PBE0 predicts that O12Pb4SnTiZr2 (I4mm) (remark: doubtful: it includes the strain energy of another functional's geometry) has an energy relative to the composition-weighted average of Pb2ZrTiO6 and Pb2ZrSnO6 in their P4mm forms of 0.366 meV per atom.